PdCsBr3(0 1 0) surface in #12, 10.7 Å film | HSE06 | ionization energy: 7.16 eV
Al2In2NP3(11-20) surface in #156, 9.6 Å film | HSE06 | ionization energy: 5.67 eV
AgC4N3 in #46, isolated sheet, 1 layer | HSE06+D3(BJ) | ionization energy: 6.50 eV
Cs2Sb(1 1 0) surface in #62, 8.8 Å film | HSE06 | ionization energy: 1.41 eV
laurionite-type HPbOI(0 1 0) surface, 10.4 Å film | vdW-DF-C09 | ionization energy: 5.38 eV
SnGeS2Se2 in #8, isolated sheet, 4 layers | r²SCAN+D3(BJ) (remark: doubtful) | ionization energy: 5.55 eV
CdPbBr2I2 in #12, isolated sheet, 4 layers | r²SCAN+rVV10 | ionization energy: 6.68 eV
CaMgP in I4/mmm, (100) surface, 8.2 Å film | r2SCAN | ionization energy: 3.19 eV